First-principles data

1. WMo2 (Fmmm), +0.75% biaxial strain in the (001) plane: PBE lowest q = 0 optical phonon frequency ν$_{opt}$ (minus sign if imaginary) 128.1 1/cm
2. vanadium disulfide, 2D slab: WC N(E) within ~0.2 eV of E$_{F}$ 0.771 states/eV per atom
3. IrCo$_{3}$Si$_{4}$ (#146): LDA (remark: doubtful: it includes the strain energy of another functional's geometry) E$_{form}$ -0.70 eV/atom
4. CaMgFeH$_{6}$ (#216), +1.5% biaxial strain parallel to (110): HSEsol calculated E$_{g}$ 3.87 eV